Computed values

| crystal | symmetry | system | functional | remark | isotropic ²⁹Si hyperfine coupling a [MHz] | axial ²⁹Si hyperfine coupling b (A∥ = a + 2b) [MHz] |
|---|---|---|---|---|---|---|
| Si-I | - | Au(Si)-Se(Si) pair, charge 0, spin 1/2, about Cs symmetry, nucleus: Si with 4 Si at 2.32 to 2.36 Å, 3.84 Å from the atom with the most spin, mean of 2 alike | DD-PBE0 on HSE06 geometries | sensitive to the k-mesh; the isotropic part lacks core polarization | -19.7 | -2.56 |
| 3C-SiC | F4̄3m | Ag(Si) center, 3C polytype, charge 0, spin 3/2, about Td symmetry, nucleus: Si with 4 C at 1.88 to 1.89 Å, 5.34 Å from the atom with the most spin, mean of 12 alike | PBEsol on HSE06 geometries | the isotropic part lacks core polarization | 0.78 | -0.11 |